First-principles data

Rh in Fm-3m, kink in the A step (close-packed, with a square microfacet) on the (111) surface, unreconstructed, from the vicinal (15 13 23) surface with kinks 12.0 Å apart and terraces 8.7 Å wide by r²SCAN+rVV10 on rescaled PBEsol geometries (remark: this method missed its lab check; not converged with the slab's thickness or the k-mesh) → energy cost of forming a single kink 217 meV, mean thermal kink spacing x_0 (independent-kink estimate, 25 °C) 630 nm, mean thermal kink spacing x_0 (independent-kink estimate, 200 °C) 28 nm, mean thermal kink spacing x_0 (independent-kink estimate, 400 °C) 5.9 nm